Calculated properties

We ran PBE+D3(BJ) on 2H-PbI2 in P-3m1 (-2.25% biaxial strain in the (0001) plane) and found that its low-frequency dielectric constant is 15.2. Experimentally, unstrained PbI2 (P-3m1) has a static permittivity of 20.8.
When Tl₂SbBr in #187 is calculated with SevenNet-0 (machine-learned potential) (remark: doubtful: it includes the strain energy of another functional's geometry), the ΔEf is -0.39 eV/atom.
We ran PBE+D3(BJ) on O1-NiO₂ in #164 (under biaxial strain of +1.5% in the (0001) plane) (remark: doubtful) and found that its mean electronic dielectric constant ε∞ is 13.99.
When Al₂Ga₂P₃As in #6 (uniaxially strained by +1.6% along [100], zero transverse strain) is calculated with PBEsol, the direction-averaged hole mass mh (harmonic mean) is 0.285 mₑ, the strain energy Es is 2.707 meV/atom and the uniaxial tensile stress (negative in compression) is 2.679 GPa.
When CrNbO₄ in #65 (ferromagnetic configuration) is calculated with PBE, the net spin moment is 0.50 μB per atom.
We ran PET-OMAD-S+D3(BJ) (machine-learned potential) on MgZn3O4 in P3m1 (-2.4% biaxial strain in the (0001) plane) and found that its volume per atom is 11.3 Å³ per atom.
When AsGa₂AlN₄ in #115 (6 GPa) is calculated with PBEsol, the relative volume variation is -3.441 %.
When KInBr₂ in #164 is calculated with PET-OMAD-S (machine-learned potential), the elastic stiffness constant C44 is 10.73 GPa, the Poisson's ratio (Voigt–Reuss–Hill average) is 0.355, the speed of sound (longitudinal, polycrystalline) is 2.600 km s⁻¹, the polycrystalline shear wave velocity is 1.232 km s⁻¹ and the elastic-constant Debye temperature TD is 126.2 K.
When GaAl3N4 in Pm (+1.5% biaxial strain in the (001) plane) is calculated with PBEsol (remark: without LO-TO splitting), the ω_max(Γ) is 711 cm^-1.
We ran B3LYP on CaCl2 in P42/mnm (at 1.5 GPa) and found that its theoretical band gap Eg is 7.23 eV. When CaCl2 (Pnnm) at ambient pressure is measured, the band gap is 10.5 eV (single crystal, XPS and quantum yield).
When a 2D slab of HfZrSn₄S₁₂ (uniaxial Δa/a0 = +4%, with a the shortest lattice vector) is calculated with PBE, the CBM depth below vacuum is 5.63 eV.
We ran LDA on ZrTaAlC in P-3m1 and found that its theoretical band gap Eg is 0.00 eV.
When Cs₂Sn₂Cl₃Br₃ in #8 is calculated with MACE-MPA-0 (machine-learned potential), the ΔEf is -1.48 eV/atom.
We ran r2SCAN on ScGe₂SbTe₅ in #156 and found that its electron band mass is 0.33 mₑ.
We ran PBEsol on CrTaN₂ in #123 and found that its theoretical band gap Eg is 0.00 eV.
We ran r2SCAN on FeCrSiGe in #4 (under biaxial strain of +1% in the (100) plane) and found that its density of states N(E) averaged over approximately EF ± 0.2 eV is 0.586 states/eV per atom, its spin polarization ratio near the Fermi energy is 20.64 % and its largest atomic spin magnetic moment is 1.972 μ_B.